DFT results

harmonic transition-state theory on r2SCAN+rVV10//rev-vdW-DF2 predicts that the elementary step CHNH2* + * → NH2* + CH* on Ru(0001) (remark: the same calculation in rev-vdW-DF2 missed its lab check on barriers) has a log10 of the forward rate constant in s⁻¹ at 200 °C of 5.3, a log10 of the forward rate constant in s⁻¹ at 300 °C of 6.8, a log10 of the forward rate constant in s⁻¹ at 400 °C of 7.9 and a 300 °C reverse rate constant per site at unit coverages, log10(k/s⁻¹) of -1.9.
harmonic transition-state theory on r2SCAN+rVV10//rev-vdW-DF2 predicts that the surface reaction CH3N(CH2)CH3* + O* ⟶ CH3N(CH2)CH2* + OH* on the Mo(110) slab (remark: the same calculation in rev-vdW-DF2 missed its lab check on barriers) has a log10 of the forward rate constant in site⁻¹ s⁻¹ at 200 °C and unit coverages of -0.5, a log10 of the forward rate constant in site⁻¹ s⁻¹ at 300 °C and unit coverages of 1.7, a log10 of the forward rate constant in site⁻¹ s⁻¹ at 400 °C and unit coverages of 3.3 and a 300 °C reverse rate constant per site at unit coverages, log10(k/s⁻¹) of 6.4.